Calculated properties

formula  system  functional  remark  result
clean NiSi(010) surface (indexed in Pnma with b as the shortest axis)  Cl atom (bonded to Si of the surface) of reacted WOCl4 (split into Cl3OW (on Ni and Si) and Cl (on Si)), adsorption density 0.89 nm⁻²  r2SCAN ΔSCF on r2SCAN+rVV10 geometries  not checked against measurements; the thin slab distorts; the surface is metastable, as it has a lower form; other products may be lower  chemical shift of the chlorine 2p3/2 binding energy relative to chlorine bonded to tungsten in WOCl₄ vapour, corrected by adding the work function of the adsorbate-free surface -2.86 eV; initial-state component of the Cl 2p3/2 binding energy shift with respect to Cl bound to W in gaseous WOCl₄, vacuum-referenced by adding the adsorbate-free surface's work function -0.78 eV; Cl 2p3/2 final-state shift (screening part only) vs. W-bonded Cl in WOCl₄(g), after adding the adsorbate-free surface work function -2.08 eV
HfO₂(1̄11) (monoclinic, hydroxylated, 2.3 terminal OH nm⁻² + 2.3 bridging OH nm⁻²)  Cl atom (bonded to Hf of the surface) of reacted SOCl2 (split into ClOS (on Hf and O) and Cl (on Hf)), adsorption density 0.76 nm⁻²  PBEsol ΔSCF on r2SCAN+rVV10 geometries  not checked against measurements; other products may be lower  Cl 2p3/2 core-level shift with respect to S-bound Cl in gaseous SOCl₂ -3.17 eV